## C dangling bond (backed by three C, a C on a Si site of the top layer) with Sb in place of the C near the interface of SiO2 on the polar faces of 4H-SiC (model 4), 1.1 Å into the 4H-SiC from interface 1, the Si face, (0001), of 4H-SiC against SiO2
r²SCAN results
remark: one site in one model; shallow levels aren't counted
stable charge across the gap of 4H-SiC: 0.00 e